Computed values

Q: What does r2SCAN+D3(BJ) give for v_Se^{×} (site 3 of 9) in MoV4SSe9 in R3m (supercell size: 45 atoms)?
A: The density of states within about 0.4 eV of the Fermi level is 0.209 states/eV per atom, the spin polarisation near the Fermi level is 21.12 %, the net spin moment of the cell is 14.01 μB and the largest spin moment on one atom is 1.811 μB.

Q: What does r²SCAN give for V_Ti^{×} in TiAl7 in Fm-3m (supercell size: 32 atoms)?
A: The density of states within about 0.4 eV of the Fermi level is 0.475 states/eV per atom.

Task: estimate the HSE06 result for Mn_i^{×} in La2Zn3MnGe4 in P-4m2 (supercell size: 30 atoms).
Answer: density of states within about 0.4 eV of the Fermi level 0.244 states/eV per atom, spin polarisation near the Fermi level -34.11 %, net spin moment of the cell 14.58 μB and largest spin moment on one atom 4.192 μB

Task: estimate the r2SCAN+rVV10 result for SnGeSe3 in P-31m.
Answer: density of states within about 0.4 eV of the Fermi level 0.346 states/eV per atom

Task: estimate the PBEsol result for NbNiAl2 in P4/mmm.
Answer: density of states within about 0.4 eV of the Fermi level 0.413 states/eV per atom

Task: estimate the rev-vdW-DF2 result for Mo6GaSi in Pm-3.
Answer: density of states within about 0.4 eV of the Fermi level 0.475 states/eV per atom

Q: What does LDA give for Cd_Ni in BiNiF6 in R-3 (1 out of 4)?
A: The density of states within about 0.4 eV of the Fermi level is 0.217 states/eV per atom and the largest spin moment on one atom is 0.621 μB.

Q: What does r²SCAN give for V_Se^{×} (site 3 of 4) in Hf2TaSe4Te2 in P3m1 (supercell size: 36 atoms)?
A: The density of states within about 0.4 eV of the Fermi level is 0.388 states/eV per atom.